Simulation summary

Within r2SCAN+rVV10, Bi2Sb2Te3Se3 [R3m] is found to have a magnetic moment of 0.00 μB per atom.
BaRh5P2 [Immm] was studied in r2SCAN, where its magnetic moment equals 0.00 μB per atom.
Ti5Ir [Cmmm] was studied in r2SCAN+D4, where its magnetic moment equals 0.00 μB per atom.
Within PBEsol, MgTiIn2 [P4/mmm] is found to have a magnetic moment of 0.00 μB per atom.
Within r2SCAN+rVV10, Cd3ZnTe4 [P-43m] is found to have a magnetic moment of 0.00 μB per atom.
Within r2SCAN+rVV10, KCaAg2Te4 [I4mm] is found to have a magnetic moment of 0.00 μB per atom.
Within r2SCAN+rVV10, SnSiTe3 [C2/m] is found to have a magnetic moment of 0.00 μB per atom.
Mg2GeO4 [Pnma] was studied in r2SCAN+rVV10, where its magnetic moment equals 0.00 μB per atom.
Within r2SCAN, Bi6NpO12 [R-3] (remark: the magnetic order is undecided) is found to have a magnetic moment of 0.05 μB per atom.
Cs2GeTe4 [Pnma] was studied in HSE06+D3, where its magnetic moment equals 0.00 μB per atom.
RaMgF4 [Cmcm] was studied in r2SCAN+rVV10, where its magnetic moment equals 0.00 μB per atom.
Within r2SCAN, MgCr2Nb2S8 [Imm2] (remark: the magnetic order is undecided) is found to have a magnetic moment of 0.00 μB per atom.
Tm6CoTe2 [P-62m] was studied in r2SCAN (remark: 4f moments left out; the magnetic order is undecided), where its magnetic moment equals 0.18 μB per atom.
Within r2SCAN, ZnIn2SnP4 [I-42m] is found to have a magnetic moment of 0.00 μB per atom.
Within r2SCAN, Ti2ZnB2 [P-6m2] is found to have a magnetic moment of 0.00 μB per atom.
Within r2SCAN+U, Fe2GeO5 [P-1] is found to have a magnetic moment of 0.00 μB per atom.
NaAs [P212121] was studied in r2SCAN+rVV10, where its magnetic moment equals 0.00 μB per atom.
Within r2SCAN, TmTl7 [Fm-3m] (remark: 4f moments left out) is found to have a magnetic moment of 0.00 μB per atom.
Th2N2S [P-3m1] was studied in r2SCANh, where its magnetic moment equals 0.00 μB per atom.
CoTe [P63/mmc] was studied in r2SCAN+rVV10, where its magnetic moment equals 0.00 μB per atom.
CaAg2Au4 [I4/mmm] was studied in r2SCAN, where its magnetic moment equals 0.00 μB per atom.
Within r2SCAN, Ca3Cu2Ge3 [Cmcm] is found to have a magnetic moment of 0.00 μB per atom.
Ag3Au2 [P-1] was studied in r2SCAN, where its magnetic moment equals 0.00 μB per atom.
Within r2SCAN+U, ZnNi2O4 [I41/a] is found to have a magnetic moment of 0.29 μB per atom.